[r2SCAN meta-GGA] amorphous InGaZnO4 of low density (5.53 g/cm³), O atom (bonded to 1 In and 2 Ga; 3.65 Å from the defect) at an O vacancy holding two H (charge +2; as one H on metal and a hydroxyl; the missing O was bonded to 1 Ga and 2 Zn; nearest metals Ga at 2.1 Å, Zn at 2.2 Å, Zn at 2.5 Å, Zn at 3.3 Å and Ga at 3.9 Å) (remark: not checked against measurements; a learned potential made the glass; without the cell's charged background, about 0.2 eV higher per unit of positive charge; with the core hole its sign may differ): initial-state O 1s core-level binding energy shift relative to the O average in the defect-free film = 0.24 eV, O 1s binding energy shift in the initial-state approximation, relative to the same atom without the defect = 0.02 eV